amorphous In-Ga-Zn oxide (In:Ga:Zn = 5:1:3), In atom (bonded to 5 O; 3.61 Å from the defect) at an O vacancy (charge +2; the missing O was bonded to 2 In and 2 Zn; nearest metals In at 2.1 Å, Zn at 2.2 Å, In at 2.6 Å, Zn at 2.8 Å and In at 3.4 Å) | HSE06 on r2SCAN geometries (remark: such values missed their lab check, which had only other elements; a learned potential made the glass) | nuclear quadrupole interaction constant C_Q(¹¹⁵In): 133 MHz